DFT results

Si(OEt)4 adsorbed on bare amorphous InGaZnO4 (intact molecule, surface coverage 0.86 nm^-2) was studied in r2SCAN+rVV10 (remark: one small patch, and a learned potential made the glass; at best metastable, as a reacted form is lower in r2SCAN+rVV10), where its surface deformation energy equals 1.50 eV, its E(adsorbate in adsorbed geometry) − E(relaxed free adsorbate) equals 3.93 eV, its interaction energy (E_int) of the distorted fragments, adsorbate and surface equals -7.92 eV and its Ec^nl contribution to E_ads equals -0.77 eV.

Within r2SCAN+rVV10, SiH3Cl adsorbed on the clean C54 TiSi2(001) surface (intact molecule, surface coverage 0.64 nm^-2) (remark: the thin slab distorts; the surface is metastable, as it has a lower form; at best metastable, as a reacted form is lower in r2SCAN+rVV10) is found to have a surface deformation energy of 0.35 eV, an E(adsorbate in adsorbed geometry) − E(relaxed free adsorbate) of 2.11 eV, an interaction energy (E_int) of the distorted fragments, adsorbate and surface of -3.68 eV, an Ec^nl contribution to E_ads of -0.28 eV, a ΔE_ZPE on adsorption of -0.04 eV and an ω_max of the adsorbate (harmonic) of 2146 cm^-1.

Within r2SCAN+rVV10, Pt(MeCp)Me3 adsorbed on bare InP(110) (intact molecule, surface coverage 0.68 nm^-2) (remark: partly dissociated, with a bond stretched by over 18%) is found to have a surface deformation energy of 0.33 eV, an E(adsorbate in adsorbed geometry) − E(relaxed free adsorbate) of 1.82 eV, an interaction energy (E_int) of the distorted fragments, adsorbate and surface of -3.44 eV and an Ec^nl contribution to E_ads of -0.68 eV.

O3 on the bare (010) surface of orthorhombic NiSi (Pnma, b the shortest lattice parameter) (intact molecule, surface coverage 0.89 nm^-2) was studied in r2SCAN+rVV10 (remark: the thin slab distorts; the surface is metastable, as it has a lower form; at best metastable, as a reacted form is lower in r2SCAN+rVV10), where its surface deformation energy equals 0.15 eV, its E(adsorbate in adsorbed geometry) − E(relaxed free adsorbate) equals 1.56 eV, its interaction energy (E_int) of the distorted fragments, adsorbate and surface equals -6.95 eV, its Ec^nl contribution to E_ads equals -0.21 eV, its ΔE_ZPE on adsorption equals 0.03 eV and its ω_max of the adsorbate (harmonic) equals 823 cm^-1.

Within r2SCAN+rVV10, adsorbed NO on bare Ni(111) (intact molecule, surface coverage 1.20 nm^-2) is found to have a surface deformation energy of 0.10 eV, an E(adsorbate in adsorbed geometry) − E(relaxed free adsorbate) of 0.15 eV, an interaction energy (E_int) of the distorted fragments, adsorbate and surface of -2.80 eV, an Ec^nl contribution to E_ads of -0.17 eV, a ΔE_ZPE on adsorption of 0.06 eV and an ω_max of the adsorbate (harmonic) of 1521 cm^-1.

Within r2SCAN+rVV10, Hf(MeCp)2Me(OMe) adsorbed on Ru(0001), with a full layer of H in fcc hollows (intact molecule, surface coverage 0.63 nm^-2) is found to have a surface deformation energy of 0.01 eV, an E(adsorbate in adsorbed geometry) − E(relaxed free adsorbate) of 0.03 eV, an interaction energy (E_int) of the distorted fragments, adsorbate and surface of -0.90 eV and an Ec^nl contribution to E_ads of -0.74 eV.

SiH4 adsorbed on bare 4H-SiC(11-20) (coverage 0.93 per nm², intact) was studied in r2SCAN+rVV10 (remark: at best metastable, as a reacted form is lower in r2SCAN+rVV10), where its surface deformation energy equals 0.05 eV, its E(adsorbate in adsorbed geometry) − E(relaxed free adsorbate) equals 0.07 eV, its interaction energy (E_int) of the distorted fragments, adsorbate and surface equals -0.76 eV, its Ec^nl contribution to E_ads equals -0.20 eV, its ΔE_ZPE on adsorption equals 0.06 eV and its ω_max of the adsorbate (harmonic) equals 2272 cm^-1.

Within r2SCAN+rVV10, ZrCl4 on clean NiAl(110) (intact molecule, surface coverage 1.08 nm^-2) is found to have a surface deformation energy of 0.19 eV, an E(adsorbate in adsorbed geometry) − E(relaxed free adsorbate) of 2.59 eV, an interaction energy (E_int) of the distorted fragments, adsorbate and surface of -4.52 eV, an Ec^nl contribution to E_ads of -0.62 eV, a ΔE_ZPE on adsorption of 0.01 eV and an ω_max of the adsorbate (harmonic) of 323 cm^-1.

butanal adsorbed on β-Si3N4(0001) with 6.0 NH2 and 6.0 NH per nm² (intact molecule, surface coverage 0.67 nm^-2) was studied in r2SCAN+rVV10 (remark: at best metastable, as a reacted form is lower in r2SCAN+rVV10), where its surface deformation energy equals 0.01 eV, its E(adsorbate in adsorbed geometry) − E(relaxed free adsorbate) equals 0.02 eV, its interaction energy (E_int) of the distorted fragments, adsorbate and surface equals -0.55 eV and its Ec^nl contribution to E_ads equals -0.27 eV.

Within r2SCAN+rVV10, Hf(NEtMe)4 adsorbed on bare W(110) (intact molecule, surface coverage 0.67 nm^-2) is found to have a surface deformation energy of 0.51 eV, an E(adsorbate in adsorbed geometry) − E(relaxed free adsorbate) of 1.81 eV, an interaction energy (E_int) of the distorted fragments, adsorbate and surface of -6.20 eV and an Ec^nl contribution to E_ads of -1.64 eV.

Within r2SCAN+rVV10, HfI4 adsorbed on the hydrogen-terminated Si0.5Ge0.5(100) surface with a (2×1) dimer reconstruction and a single H on each dimer atom (intact molecule, surface coverage 0.82 nm^-2) (remark: one random arrangement of the alloy) is found to have a surface deformation energy of 0.04 eV, an E(adsorbate in adsorbed geometry) − E(relaxed free adsorbate) of 0.14 eV, an interaction energy (E_int) of the distorted fragments, adsorbate and surface of -0.71 eV, an Ec^nl contribution to E_ads of -0.47 eV, a ΔE_ZPE on adsorption of 0.01 eV and an ω_max of the adsorbate (harmonic) of 212 cm^-1.

Within r2SCAN+rVV10, Ti(OMe)4 adsorbed on bare Co(0001) (intact molecule, surface coverage 0.68 nm^-2) is found to have a surface deformation energy of 0.55 eV, an E(adsorbate in adsorbed geometry) − E(relaxed free adsorbate) of 2.39 eV, an interaction energy (E_int) of the distorted fragments, adsorbate and surface of -5.03 eV and an Ec^nl contribution to E_ads of -0.91 eV.

Within r2SCAN+rVV10, AlHMe2 adsorbed on Si(100)-(2×1), with one OH and one H on each dimer, and every OH on the same side of the row (intact molecule, surface coverage 0.85 nm^-2) is found to have a surface deformation energy of 0.19 eV, an E(adsorbate in adsorbed geometry) − E(relaxed free adsorbate) of 0.29 eV, an interaction energy (E_int) of the distorted fragments, adsorbate and surface of -1.93 eV and an Ec^nl contribution to E_ads of -0.24 eV.

AlEt3 adsorbed on bare TiN(100) (intact molecule, surface coverage 0.86 nm^-2) was studied in r2SCAN+rVV10, where its surface deformation energy equals 0.23 eV, its E(adsorbate in adsorbed geometry) − E(relaxed free adsorbate) equals 0.92 eV, its interaction energy (E_int) of the distorted fragments, adsorbate and surface equals -3.46 eV and its Ec^nl contribution to E_ads equals -0.71 eV.

atomic O adsorbed on amorphous SiO2 with 2.1 OSiMe3 and 2.1 OH per nm² (coverage 0.69 per nm²) was studied in r2SCAN+rVV10 (remark: distant slab atoms move, so it may depend on the cell's size; one small patch, and a learned potential made the glass; the surface is metastable, as it has a lower form; at best metastable, as a reacted form is lower in r2SCAN+rVV10; a bond of the surface opens), where its surface deformation energy equals 3.32 eV, its interaction energy (E_int) of the distorted fragments, adsorbate and surface equals -5.16 eV, its Ec^nl contribution to E_ads equals -0.11 eV, its ΔE_ZPE on adsorption equals 0.10 eV and its ω_max of the adsorbate (harmonic) equals 977 cm^-1.

HfI4 adsorbed on fluorinated monoclinic HfO2(-111), with 18.3 F per nm² (coverage 0.76 per nm², intact) was studied in r2SCAN+rVV10 (remark: the surface is metastable, as it has a lower form; at best metastable, as a reacted form is lower in r2SCAN+rVV10; a bond of the surface opens), where its surface deformation energy equals 1.94 eV, its E(adsorbate in adsorbed geometry) − E(relaxed free adsorbate) equals 1.56 eV, its interaction energy (E_int) of the distorted fragments, adsorbate and surface equals -4.50 eV, its Ec^nl contribution to E_ads equals -0.77 eV, its ΔE_ZPE on adsorption equals 0.02 eV and its ω_max of the adsorbate (harmonic) equals 222 cm^-1.

Ti(NMe2)4 adsorbed on bare Ti(0001) (intact molecule, surface coverage 0.84 nm^-2) was studied in r2SCAN+rVV10 (remark: the slab's magnetism is unchecked; the slab's magnetism is probably much exaggerated; at best metastable, as a reacted form is lower in r2SCAN+rVV10), where its surface deformation energy equals 0.79 eV, its E(adsorbate in adsorbed geometry) − E(relaxed free adsorbate) equals 1.88 eV, its interaction energy (E_int) of the distorted fragments, adsorbate and surface equals -5.22 eV and its Ec^nl contribution to E_ads equals -0.99 eV.

Within r2SCAN+rVV10, SiF4 adsorbed on bare RuAl(110) (coverage 1.00 per nm², intact) (remark: partly dissociated, with a bond stretched by over 18%; at best metastable, as a reacted form is lower in r2SCAN+rVV10) is found to have a surface deformation energy of 0.24 eV, an E(adsorbate in adsorbed geometry) − E(relaxed free adsorbate) of 5.15 eV, an interaction energy (E_int) of the distorted fragments, adsorbate and surface of -5.90 eV, an Ec^nl contribution to E_ads of -0.35 eV, a ΔE_ZPE on adsorption of -0.04 eV and an ω_max of the adsorbate (harmonic) of 917 cm^-1.

butanal adsorbed on amorphous Si2N2O with 1.7 NH2, 3.4 OH and 3.4 NH per nm² (intact molecule, surface coverage 0.85 nm^-2) was studied in r2SCAN+rVV10 (remark: one small patch, and a learned potential made the glass; the surface is metastable, as it has a lower form), where its surface deformation energy equals 3.13 eV, its E(adsorbate in adsorbed geometry) − E(relaxed free adsorbate) equals 2.15 eV, its interaction energy (E_int) of the distorted fragments, adsorbate and surface equals -6.62 eV and its Ec^nl contribution to E_ads equals -0.36 eV.

Within r2SCAN+rVV10, AlMe3 adsorbed on the bare rhodium (111) surface (intact molecule, surface coverage 1.01 nm^-2) is found to have a surface deformation energy of 0.35 eV, an E(adsorbate in adsorbed geometry) − E(relaxed free adsorbate) of 3.35 eV, an interaction energy (E_int) of the distorted fragments, adsorbate and surface of -6.31 eV and an Ec^nl contribution to E_ads of -0.58 eV.

Within r2SCAN+rVV10, Zr(NMe2)4 adsorbed on hydroxylated monoclinic ZrO2(-111), with 4.5 bridging OH per nm² (coverage 0.75 per nm², intact) (remark: a bond of the surface opens) is found to have a surface deformation energy of 1.27 eV, an E(adsorbate in adsorbed geometry) − E(relaxed free adsorbate) of 2.58 eV, an interaction energy (E_int) of the distorted fragments, adsorbate and surface of -6.90 eV and an Ec^nl contribution to E_ads of -1.12 eV.

AlMe2(OiPr) adsorbed on bare Mo(110) (coverage 0.89 per nm², intact) was studied in r2SCAN+rVV10 (remark: at best metastable, as a reacted form is lower in r2SCAN+rVV10), where its surface deformation energy equals 0.35 eV, its E(adsorbate in adsorbed geometry) − E(relaxed free adsorbate) equals 1.68 eV, its interaction energy (E_int) of the distorted fragments, adsorbate and surface equals -4.86 eV and its Ec^nl contribution to E_ads equals -0.73 eV.

HCOOH on clean RuO2(110) (intact molecule, surface coverage 0.85 nm^-2) was studied in r2SCAN+rVV10 (remark: the slab's magnetism is unchecked; the slab's magnetism is probably much exaggerated; at best metastable, as a reacted form is lower in r2SCAN+rVV10), where its surface deformation energy equals 0.10 eV, its E(adsorbate in adsorbed geometry) − E(relaxed free adsorbate) equals 0.10 eV, its interaction energy (E_int) of the distorted fragments, adsorbate and surface equals -1.69 eV, its Ec^nl contribution to E_ads equals -0.27 eV, its ΔE_ZPE on adsorption equals 0.06 eV and its ω_max of the adsorbate (harmonic) equals 3260 cm^-1.

Within r2SCAN+rVV10, Si(OMe)4 adsorbed on bare Cu(111) (intact molecule, surface coverage 1.14 nm^-2) is found to have a surface deformation energy of 0.05 eV, an E(adsorbate in adsorbed geometry) − E(relaxed free adsorbate) of 0.16 eV, an interaction energy (E_int) of the distorted fragments, adsorbate and surface of -1.25 eV and an Ec^nl contribution to E_ads of -0.66 eV.

the clean (111) surface of iridium with adsorbed N,N-dimethyltrimethylsilylamine (intact molecule, surface coverage 0.98 nm^-2) was studied in r2SCAN+rVV10, where its surface deformation energy equals 0.20 eV, its E(adsorbate in adsorbed geometry) − E(relaxed free adsorbate) equals 0.41 eV, its interaction energy (E_int) of the distorted fragments, adsorbate and surface equals -2.02 eV and its Ec^nl contribution to E_ads equals -0.80 eV.

SnBr4 adsorbed on hydroxylated α-Al2O3(0001), with 15.3 bridging OH per nm² (coverage 0.73 per nm², intact) was studied in r2SCAN+rVV10 (remark: a bond of the surface opens), where its surface deformation energy equals 1.24 eV, its E(adsorbate in adsorbed geometry) − E(relaxed free adsorbate) equals 2.14 eV, its interaction energy (E_int) of the distorted fragments, adsorbate and surface equals -4.26 eV, its Ec^nl contribution to E_ads equals -0.56 eV, its ΔE_ZPE on adsorption equals 0.02 eV and its ω_max of the adsorbate (harmonic) equals 246 cm^-1.

Mo(C6H6)2 adsorbed on bare θ-TaN(0001), ending in Ta (coverage 1.12 per nm², intact) was studied in r2SCAN+rVV10 (remark: partly dissociated, with a bond stretched by over 18%; the surface is metastable, as it has a lower form), where its surface deformation energy equals 0.48 eV, its E(adsorbate in adsorbed geometry) − E(relaxed free adsorbate) equals 7.25 eV, its interaction energy (E_int) of the distorted fragments, adsorbate and surface equals -12.64 eV and its Ec^nl contribution to E_ads equals -1.24 eV.

H2O on fluorinated TiO2(101) (anatase) carrying 5.2 terminal F and 5.2 bridging F per square nanometre (intact molecule, surface coverage 0.86 nm^-2) was studied in r2SCAN+rVV10, where its surface deformation energy equals 0.84 eV, its E(adsorbate in adsorbed geometry) − E(relaxed free adsorbate) equals 0.01 eV, its interaction energy (E_int) of the distorted fragments, adsorbate and surface equals -1.24 eV, its Ec^nl contribution to E_ads equals -0.13 eV, its ΔE_ZPE on adsorption equals 0.12 eV and its ω_max of the adsorbate (harmonic) equals 3793 cm^-1.

acetic acid adsorbed on bare hexagonal La2O3(0001) (coverage 0.83 per nm², intact) was studied in r2SCAN+rVV10 (remark: at best metastable, as a reacted form is lower in r2SCAN+rVV10), where its surface deformation energy equals 1.34 eV, its E(adsorbate in adsorbed geometry) − E(relaxed free adsorbate) equals 2.58 eV, its interaction energy (E_int) of the distorted fragments, adsorbate and surface equals -4.98 eV and its Ec^nl contribution to E_ads equals -0.30 eV.

Within r2SCAN+rVV10, HNEtMe adsorbed on a free monolayer of MoS2 (intact molecule, surface coverage 0.72 nm^-2) is found to have a surface deformation energy of 0.00 eV, an E(adsorbate in adsorbed geometry) − E(relaxed free adsorbate) of 0.01 eV, an interaction energy (E_int) of the distorted fragments, adsorbate and surface of -0.41 eV and an Ec^nl contribution to E_ads of -0.28 eV.

Within r2SCAN+rVV10, MoF6 on the clean rutile SnO2(110) surface (intact molecule, surface coverage 0.78 nm^-2) (remark: the gap nearly closes, so it's sensitive to the cell and method; at best metastable, as a reacted form is lower in r2SCAN+rVV10) is found to have a surface deformation energy of 0.08 eV, an E(adsorbate in adsorbed geometry) − E(relaxed free adsorbate) of 0.18 eV, an interaction energy (E_int) of the distorted fragments, adsorbate and surface of -1.30 eV and an Ec^nl contribution to E_ads of -0.39 eV.

Cl2 adsorbed on a free sheet of graphene (coverage 0.77 per nm², intact) was studied in r2SCAN+rVV10, where its surface deformation energy equals 0.00 eV, its E(adsorbate in adsorbed geometry) − E(relaxed free adsorbate) equals 0.00 eV, its interaction energy (E_int) of the distorted fragments, adsorbate and surface equals -0.22 eV, its Ec^nl contribution to E_ads equals -0.11 eV, its ΔE_ZPE on adsorption equals 0.01 eV and its ω_max of the adsorbate (harmonic) equals 494 cm^-1.